With r²SCAN, we obtain for scandium trialuminide (Al3Sc) (Pm-3m, No. 221) (L12, balanced biaxial stretching of the (111) plane (equal strains), normal direction free to relax) (remark: past the first instability in r2SCAN) an energy relative to the unstrained crystal at 12% in-plane biaxial strain of 229.0 meV/atom, an energy relative to the unstrained crystal at 14% in-plane biaxial strain of 291.1 meV/atom, an energy relative to the unstrained crystal at 16% in-plane biaxial strain of 355.3 meV/atom, an energy relative to the unstrained crystal at 18% in-plane biaxial strain of 421.0 meV/atom, an energy relative to the unstrained crystal at 20% in-plane biaxial strain of 488.0 meV/atom and an energy relative to the unstrained crystal at 22% in-plane biaxial strain of 555.8 meV/atom.

Calculations on perovskite KNbO3 ((110) film at 0% biaxial strain, space group R3m, pseudocubic axes a ≤ b) with DFT-LDA (remark: the same calculation in PBEsol on the r2SCAN+rVV10 structure missed its lab check; one mode may be slightly unstable) yield a high-frequency dielectric constant along a of 5.78, a clamped-ion permittivity along the b axis of 5.78 and a cc component of the high-frequency dielectric tensor ε_∞ of 5.78.

With r²SCAN+rVV10//rev-vdW-DF2, we obtain for solid Fe(C5H3BrI)(C5H5) (C5H3BrI has SMILES Brc1c[cH-]cc1I) (molecular crystal, space group P212121, 4 formula units per primitive cell) (remark: the same calculation in rev-vdW-DF2 missed its lab check on differences between like compounds) a sublimation energy at 0 K without ZPE of 101.9 kJ/mol and a solid-to-gas enthalpy change at 298 K of 97.5 kJ/mol.

With ωB97X-D3(BJ), we obtain for the reactant complex of the gas-phase oxidative addition WCp2 + HF → WHCp2F (spin triplet) a molar entropy at 298 K and 1 bar referenced to the isolated reactants of -110.0 J/(mol K), a Hirshfeld partial charge summed over the first reactant's atoms of 0.11 e and a summed atomic spin populations Σρ_spin of the reactant 1 fragment of 1.97.

Calculations on CH3C(O)2CHCO(ads) → CH3C(CH)(O)O(ads) + CO(ads) on Ir(100) with RPBE//rev-vdW-DF2 (remark: not checked against measurements) yield a surface reaction energy ΔE, each adsorbate in its own cell of -0.93 eV.

With r²SCAN ΔSCF on r²SCAN+rVV10 geometries, we obtain for an N atom (bonded to H and 2 Si, and to Si of the surface) of intact adsorbed SiMe3(NHSiMe3) on clean NiSi(010) surface (indexed in Pnma with b as the shortest axis) (adsorption density 0.44 nm⁻²) (remark: not checked against measurements; the thin slab distorts; the surface is metastable, as it has a lower form; at best metastable, as a reacted form is lower) a core-level N 1s binding-energy shift (relative to N bonded to H and 2 Si in gaseous SiMe3(NHSiMe3), after adding the adsorbate-free surface's work function) of 1.12 eV, an initial-state part of the N 1s shift (relative to N bonded to H and 2 Si in gaseous SiMe3(NHSiMe3), after adding the adsorbate-free surface's work function) of 3.57 eV and a final-state (screening) part of the N 1s shift (relative to N bonded to H and 2 Si in gaseous SiMe3(NHSiMe3), after adding the adsorbate-free surface's work function) of -2.45 eV.

With B2GP-PLYP-D3(BJ)//ωB97X-D3(BJ), we obtain for dissociative electron attachment to gas-phase TeH(NiPr2) forming NiPr2⁻ and TeH (remark: not checked against measurements) a 0 K thermochemical threshold energy of 0.90 eV.

Calculations on gaseous LaH(NMe2)2⁺ (doublet, cation of: bis(dimethylamido)hydridolanthanum) with ωB97X-D3(BJ) yield a La–H distance (center to ligand) of 2.094 Å, a shortest centre–ligand La–N bond distance of 2.194 Å, a maximum La–N distance (central atom to ligand) of 2.516 Å, a minimum bond angle θ(H–La–N) of 103 deg, a largest H–La–N bond angle of 113 deg and a N–La–N angle of 86 deg.

Calculations on the reaction N-H* + N-AlMe(OiPr)* → (N)2Al(OiPr)* + CH4 (later ligand exchange; following N-H* + AlMe2(OiPr) → N-AlMe(OiPr)* + CH4; the grafted Al is bonded to one N and two NH2 of the surface) on β-Si3N4(0001) with NH2 at 6.0 × 10¹⁴ cm⁻² and NH at 6.0 × 10¹⁴ cm⁻² (lateral cell size 1.50 nm²) with transition-state theory on r²SCAN+rVV10 (remark: this method missed its lab check on barriers; a higher saddle may lie on the way; other bonds change too) yield a base-10 logarithm of the rate constant in s⁻¹ for crossing the activation barrier at 100 °C of 0.6, a base-10 logarithm of the rate constant in s⁻¹ for crossing the activation barrier at 200 °C of 3.3, a base-10 logarithm of the rate constant in s⁻¹ for crossing the activation barrier at 300 °C of 5.0 and a base-10 logarithm of the rate constant in s⁻¹ for crossing the activation barrier at 400 °C of 6.2.

Calculations on wurtzite Al0.75Sc0.25N with O on 6.25% of the anion sites and compensating vacancies on 2.08% of the cation sites ((0001) film at -3% biaxial strain, one quasi-random Al35Sc12N45O3 cell, uniform polarization reversal through the layered hexagonal structure) with GGA-PBEsol yield a half the switched polarization along c of 128.3 μC/cm².

With r²SCAN, we obtain for the recoil ejection of Cl from the surface of α-quartz SiO2(0001) with 9.7 geminal silanols per nm², then modified (added HCl: 4.2 per nm²) (kick along the outward normal to the Cl atom, which has no covalent bonds to the surface and lies 1.03 Å below the highest atom, 1.44 nm² cell at 0 K) a Cl-H distance at its nearest contact with the surface (before the kick) of 1.91 Å and a pre-kick Bader charge of the kicked Cl of -0.69 e.

Calculations on the Ia-3 phase of In2O3 in which iodine substitutes for 4.17% of the oxygen atoms (1.9×10²¹ dopants per cm³) (periodic dopants in charge state q = 0, undoped lattice parameters from r2SCAN, w/o SOC) with r²SCAN (remark: not checked against measurements) yield a Fermi energy referenced to the CBM (RBA, dopant-free host, same electron density) of 1.691 eV and a Fermi-level DOS of the undoped crystal in the rigid-band approximation (RBA) at the same electron density n of 2.4e+21 per eV per cm³.